Task: estimate the DD-RSH-CAM result for a Cd dopant on a Sb site in rhombohedral Sb₂Te₃.
Answer: distance from the Cd atom to its nearest neighbour, Te (charge -1) 2.96 Å and displacement of the Cd atom from the lattice site (charge -1) 0.11 Å

Task: estimate the HSE06 result for a Cd dopant on a Sb site in monoclinic BiSbTe₃ (P2/m, no. 10) (ordered alloy).
Answer: distance from the Cd atom to its nearest neighbour, Te (charge -1) 2.94 Å and displacement of the Cd atom from the lattice site (charge -1) 0.11 Å